formula; system; method; remark; luminescence band width at 0 K for capture of a hole by the defect with charge +2 [eV]
monoclinic HfO2; complex of substitutional fluorine on the oxygen site and a missing oxygen atom, 3-fold Hf-coordinated O site (mean distance 2.08 Å) and 3-fold Hf-coordinated O site (mean distance 2.08 Å), total magnetic moment 0 μB for q = +3 and 1 μB for q = +2; HISS; "the pair isn't bound at some charges; the host also self-traps holes; such values missed their lab check"; 0.54